{"formula": "BaThSb2", "sg": "R-3m", "case": "(11-20) surface, 11.5 Å film", "xc": "HSE06", "theoretical electronic band gap [eV]": 0.36}
{"formula": "rock-salt NpN", "case": "Hf atom occupying a Np lattice site, 1 out of 16", "xc": "GGA-PBEsol", "energy of substitution [eV]": -1.86}
{"formula": "BaSr2Pd", "sg": "Cmcm", "case": "Ca atom occupying a Sr lattice site, 1 out of 12", "xc": "LDA", "DOS within ~0.4 eV of EF [states/eV per atom]": 0.679}
{"formula": "InBi", "sg": "P-6m2", "case": "(11-20) surface, t_film = 8.6 Å", "xc": "r²SCAN", "mean NN distance [Å]": 3.201, "film thickness measured between the outermost atomic centers [Å]": 6.774, "shortest interatomic distance [Å]": 3.177}
{"formula": "TiSe", "case": "film, in (11-20) orientation,, about 8 Å thick, with tellurium in place of the outermost selenium", "xc": "rev-vdW-DF2", "DOS within ~0.2 eV of EF [states/eV per atom]": 0.900}
{"formula": "YAlN2", "sg": "P-4m2", "case": "neutral Al on the Y site, 32-atom supercell", "xc": "mBJ", "theoretical largest energy gap near the Fermi level [eV]": 2.515, "theoretical energy gap between occupied and unoccupied states [eV]": 2.515}
{"formula": "orthorhombic Cu2GeSe3", "sg": "Imm2", "case": "N atom occupying a Se lattice site (next to 2 Cu and 2 Ge), 1 out of 15", "xc": "PBEsol+D3(BJ)", "DOS within ~0.4 eV of EF [states/eV per atom]": 0.288}
{"formula": "V4NiPd2", "sg": "Cmmm", "xc": "HISS+SOC", "atomic volume [Å³/atom]": 13.5}